Simulation summary

When the complex formed by a C-on-O substitution and a C-on-O substitution in beta-Ga$_2$O$_3$ [C2/m, No. 12] (charge -1, spin 1/2, on the O site with 3 Ga at a mean 1.87 Å and the O site with 3 Ga at a mean 1.87 Å, about C2h symmetry, nucleus: O with 3 Ga at 1.83 to 1.96 Å, 3.18 Å from the atom with the most spin, mean of 4 alike) is calculated with hybrid DFT (HSE06), the isotropic part of the ¹⁷O hyperfine tensor is -0.68 MHz, the ¹⁷O dipolar hyperfine coupling T (A∥ = a$_{iso}$ + 2T) is -0.95 MHz, the nuclear quadrupole coupling constant of ¹⁷O is 5.03 MHz, the η$_{EFG}$ is 0.45, the N↑ − N↓ in the atom's Voronoi cell is 0.005 electrons and the local p-channel spin population (PAW-sphere projection) is 0.004 electrons.

In experiments on NSc (Fm-3m), the formation enthalpy is -284.5 kJ/mol (single crystal, 298 K). When rock-salt NSc is calculated with RPBE//rev-vdW-DF2 (remark: not checked against measurements), the formation energy is -1.72 eV per atom.

When borosilicate glass with four B to 15 Si is calculated with DD-PBE0 on r²SCAN+rVV10 cells (remark: the glass is a bond-switching model), the calculated electronic gap with band tails included is 10.54 eV.

We ran PW6B95-D3(BJ)//ωB97X-D3(BJ) on the product complex (PC) for the ligand exchange TiF$_4$(g) + Al(CH$_3$)$_2$Cl(g) → TiClF$_3$(g) + Al(CH$_3$)$_2$F(g) (singlet) (remark: not checked against measurements) and found that its enthalpy change from the free reactants at 298 K is -102.8 kJ/mol.

We ran transition-state theory on ωB97M-V//PBE0-D3(BJ) on the gas-phase reaction MoCl4 + H2 → MoHCl3 + HCl (remark: not checked against measurements; oxidative addition wasn't searched) and found that its log10 k$_{eff}$ (s⁻¹) per molecule at 100 Pa co-reactant pressure and 200 °C is -9.7, its log10 k$_{eff}$ (s⁻¹) per molecule at 100 Pa co-reactant pressure and 300 °C is -7.1 and its log10 k$_{eff}$ (s⁻¹) per molecule at 100 Pa co-reactant pressure and 400 °C is -5.3.

We ran HSE06 on r²SCAN geometries on an O atom (bonded to 2 Ga and 1 Zn; 3.83 Å from the defect) at interstitial H (charge -1; as a hydroxyl; nearest metals Ga at 2.5 Å, Ga at 2.5 Å, Zn at 2.9 Å, Ga at 3.0 Å and Ga at 3.2 Å) in amorphous gallium-zinc oxide (2:1 Ga:Zn) (remark: such values missed their lab check; a learned potential made the glass; metals trap two of the electrons, and in HSE06 such forms are almost never as stable as charge +1; includes a lasting rearrangement of the glass) and found that its electric quadrupole coupling constant C_Q of the O-17 nucleus is 5.04 MHz.

When an O atom (bonded to 1 In, 2 Ga and 1 Zn; 3.58 Å from the defect) at an O vacancy (charge 0; the missing O was bonded to 2 Ga and 1 Zn; nearest metals Zn at 1.4 Å, Ga at 1.6 Å, Ga at 2.6 Å, Ga at 3.2 Å and Zn at 3.5 Å) in a-InGaZnO$_4$ cooled at a rate of 3 × 10¹² K/s is calculated with DFT (r2SCAN) (remark: such values missed their lab check; a learned potential made the glass), the electric quadrupole coupling constant C_Q of the O-17 nucleus is 3.72 MHz and the quadrupolar asymmetry is 0.22.

We ran rev-vdW-DF2 on single Co atom on suspended single-layer 1H-NbS$_2$ with one V_S in the top face (where it lands from above) and found that its electrons lost by Co according to Bader charge analysis is 0.09 e, its Hirshfeld atomic spin moment, Co is 1.76 μB, its M$_{tot}$ is 2.07 μB, its nearest-neighbor Co–S distance is 2.31 Å and its nearest-neighbor Co–Nb distance is 2.54 Å.